| crystal | system | theory | remark | result |
|---|---|---|---|---|
| CsCl-type NiAl (-2 2 7)/(-5 5 3) asymmetric tilt GB (θ = 45.0° about [110]) | - | r²SCAN + Landauer transport | this method missed its lab check on pure metals' clean boundaries | specific resistance 0.861 fΩ m²; mean reflection coefficient for electrons arriving from the (-2 2 7) grain 45.6 %; mean reflection coefficient for electrons arriving from the (-5 5 3) grain 48.7 %; Landauer G/A 0.5476 ×10¹⁵ S/m² |
| rock-salt TiN(001) / bcc Mo(110) junction | stacking from bottom to top, 5:7 coincidence cell, strain ≤ 2.6%, close-packed rows rotated by 9° from one crystal to the next | PBEsol + Landauer transport | the same calculation in r2SCAN missed its lab check on sharp joins of pure metals; an idealized interface | specific resistance 0.979 fΩ m²; average electron backscattering probability at the interface for incidence from the lower TiN 51.0 %; mean electron reflection probability for incidence from the upper Mo 56.1 %; Landauer G/A 0.5473 ×10¹⁵ S/m² |